Calculated properties

According to GGA-PBEsol, Bi4InAu3 [P-3m1, No. 164] has a density of states within about 0.4 eV of the Fermi energy of 0.427 states/eV per atom.